Computed values

At the r²SCAN level, a (010)-oriented Ca₂CdS₃ surface (Fdd2) shows a γ_surf of 0.51 J/m².

According to r²SCAN, Mn₆Co₅Ga (Cm) (elements: metals) has a lowest energy change on exchanging the positions of two dissimilar atoms of -0.14 eV.

At the r²SCAN level, LaP₃O₉ (C222₁) shows a density ρ of 3.42 g/cm3, a formation energy ΔEcp relative to the most competing phases of -10 meV atom⁻¹ and an atomization energy per atom of 5.78 eV atom⁻¹. Experiment gives LaP3O9 (amorphous) a density of 3.26 g/cm³ (melt-quenched glass).

At the r2SCAN+rVV10 level, Cu₂MgGeSe₄ (I4̄) shows a total magnetic moment per atom of 0.00 μ_B/atom.

At the r2SCAN+rVV10 level, TlErTe₂ (R3̄m) shows a density ρ of 7.78 g/cm3 and a formation energy ΔEcp relative to the most competing phases of -51 meV atom⁻¹. Measurements on TlErTe2 (R-3m) find a density of 7.58 g/cm³ (α-NaFeO2 type, X-ray density).

At the HSEsol level, ordered Mg₀.₂₅Cd₀.₇₅Te (P4̄3m) shows a calculated Eg (direct) of 1.92 eV, a calculated fundamental gap including spin–orbit effects of 1.62 eV, a density ρ of 5.36 g/cm3 and a formation energy ΔEcp relative to the most competing phases of 2 meV atom⁻¹.

At the RPBE level, the (001) surface of SrEu2Zn (P4/mmm) (remark: on the Sr side of (001), nearest to Sr) shows an activation barrier Ea for dissociating gaseous N₂ on the surface, calculated with the RPBE functional of 0.07 eV.

At the PBE0 level, Zr₇Ge(P₂O₇)₈ (P1̄) shows a formation enthalpy of -2.70 eV atom⁻¹.

According to r2SCAN+rVV10, a (201)-oriented Cu₃VTe₂Se₂ surface (Cmm2) (remark: may be polar) has a γ_surf of 0.70 J/m².

According to GGA-PBEsol, V₅Sb₄ (I4/m) has a density ρ of 7.66 g/cm3, a formation energy ΔEcp relative to the most competing phases of 39 meV atom⁻¹ and a DOS at the Fermi level of 0.68 per eV per atom.

At the r²SCAN level, a (111)-oriented Cd₂TiO₄ surface (Pbam) shows a γ_surf of 0.90 J/m².

At the r2SCAN+rVV10, against HSE06's band edges level, a Rh-for-W substitution in 2H-WS₂ shows a donor ionisation energy (EC − ED) of 1.50 eV, an acceptor ionization energy of 0.82 eV and a deepest defect energy level (above the VBM or below the CBM, whichever is closer) of 0.76 eV.

According to r²SCAN, Mg2SnSe4 (Pnma) has an ε_elec from r2SCAN of 6.15.

At the r²SCAN level, a (311)-oriented FeAlB surface (Pmma) (remark: on (311), C next to Fe, H to B and Fe) shows an activation barrier Ea for dissociative adsorption of CH₄(g) calculated with the r2SCAN functional of 0.667 eV and an ETS(CH₄ dissociation, r²SCAN) of 0.67 eV.

At the r2SCAN+rVV10 level, Sc₇Sb₂Te₂ (Imm2) shows a density ρ of 5.20 g/cm3, a formation energy ΔEcp relative to the most competing phases of 68 meV atom⁻¹, an atomization energy per atom of 4.58 eV atom⁻¹ and a DOS at the Fermi level of 0.69 per eV per atom.

According to r²SCAN, a (210)-oriented B20 PtAl surface (P2₁3) has a WF of 4.58 eV.